Relaxed structures from a DFT study of Si2Cl6 adsorbed on Si-terminated ZrSi2(021) (axes c < a < b)

They can include metastable forms and reference structures, such as a clean host or a free molecule. Learned potentials proposed many of the starting structures, and made any amorphous part.

A slab (Cl6Si38Zr18), relaxed in rev-vdW-DF2 with the first 30 atoms held:
62
Lattice="9.9472 0 0 -3.7619 9.2084 0 0 0 27.5" pbc="T T F"
Si 2.498 0.55 6
Si 4.559 3.619 6
Si 6.621 6.689 6
Si 7.399 1.712 6.352
Si -0.487 4.781 6.352
Si 1.575 7.851 6.352
Zr 9.669 0.187 7.045
Zr 1.783 3.256 7.045
Zr 3.845 6.326 7.045
Zr 4.782 1.242 7.301
Zr 6.844 4.311 7.301
Zr -1.041 7.381 7.301
Si -0.833 2.787 7.993
Si 1.229 5.856 7.993
Si 3.291 8.926 7.993
Si 2.007 0.879 8.345
Si 4.068 3.949 8.345
Si 6.13 7.018 8.345
Si 5.917 2.707 9.291
Si -1.969 5.777 9.291
Si 0.093 8.846 9.291
Si 8.756 0.8 9.642
Si 0.871 3.869 9.642
Si 2.932 6.939 9.642
Zr 3.141 2.345 10.335
Zr 5.202 5.414 10.335
Zr -2.683 8.484 10.335
Zr 6.14 0.33 10.591
Zr 8.202 3.4 10.591
Zr 0.316 6.469 10.591
Si 0.516 1.882 11.269
Si 2.57 4.953 11.27
Si 4.632 8.026 11.306
Si 5.413 3.045 11.653
Si -2.462 6.117 11.657
Si -0.427 9.185 11.662
Si 7.24 1.802 12.584
Si -0.646 4.88 12.573
Si 1.406 7.969 12.579
Si 2.259 2.978 12.942
Si 4.289 5.988 13.039
Si -3.545 9.09 13.041
Zr 4.561 1.397 13.633
Zr 6.639 4.429 13.643
Zr -1.238 7.512 13.689
Zr -0.385 2.474 13.878
Zr 1.653 5.569 13.875
Zr 3.71 8.614 13.943
Si 6.042 7.08 14.395
Si 1.904 1.112 14.489
Si 3.849 4.03 14.541
Si 7.023 1.959 14.912
Si -0.847 4.984 14.908
Si 1.154 8.122 14.896
Cl -1.543 7.75 16.419
Cl 3.703 7.768 16.539
Si 5.982 7.75 16.67
Cl -0.11 0.497 17.421
Cl 6.606 4.374 17.591
Si 6.163 6.212 18.449
Cl 4.416 6.005 19.501
Cl -2.287 6.696 19.76
